First-principles data

With r²SCAN, we obtain for ScNiPt6 (space group P4/mmm, tetragonal) a zz component of the Ni electric-field-gradient tensor in its principal axis system of 2.64 ×10²¹ V/m².
With r²SCAN, we obtain for BaLaN4 (space group C2, monoclinic) a daylight transmittance of a 10 nm film of 73 %.
With r2SCAN with HSE06 band edges, we obtain for magnesium incorporated on the gallium sublattice (Mg_Ga) in cuspidine-type Pr4Ga2O9 (site 4e at 0.15 0.19 0.62, in the growth that favours it most) a formation energy at the VBM for charge state +2 of 0.62 eV.
With r²SCAN, we obtain for W2Fe3Pt4 (space group C2/m, monoclinic) a tungsten electric field gradient (EFG) asymmetry parameter of 0.03.
Calculations on K2EuBe2F8 (space group R-3m, rhombohedral) with r2SCAN + SOC yield a magnetic anisotropy energy density of 0.10 MJ/m³ and a MAE of 0.11 meV per magnetic atom.
Calculations on MgAlF6 (space group Fm-3m, cubic) with HSE yield a size of the largest magnetic moment inside any fluorine atomic sphere of 0.17 μ_B.
With r²SCAN, we obtain for ScAuZn3 (space group Imm2, orthorhombic) a zz component of the Au electric-field-gradient tensor in its principal axis system of 5.25 ×10²¹ V/m² and a gold electric field gradient (EFG) asymmetry parameter of 0.87.
Calculations on Ti4VZn (space group C2/m, monoclinic) with r2SCAN + SOC yield a μ_orb of V (spins ∥ [0.05 −0.42 1]) of -0.022 μ_B and a μ_orb of V (spins ∥ [1 −0.05 0.35]) of -0.021 μ_B.